With HSE, we obtain for N$_{\mathrm{O}}$ (next to 3 Zr) in lead zirconium oxide (PbZrO$_3$) (P2$_1$/c, No. 14) (1 out of 24) (remark: doubtful) a calculated width of the largest electronic gap close to E$_F$ of 2.202 eV.

Calculations on Sn substituting for Ta (site 2 of 2) in Ta3N5 (Cmcm) (16.7% Sn) with optB88-vdW yield a calculated width of the largest electronic gap close to E$_F$ of 1.627 eV and a calculated HOMO-LUMO gap of 0.000 eV.